Simulation summary

PBEsol gives diffusion of the pair of substitutional Si and a vacancy on Al sites along the (112)[1-10] symmetric tilt grain boundary in θ-CuAl2 (remark: not checked against measurements; the defect's lowest form includes an antisite, and might come apart) a defect segregation energy with respect to bulk CuAl₂ (negative = bound) of -1.28 eV.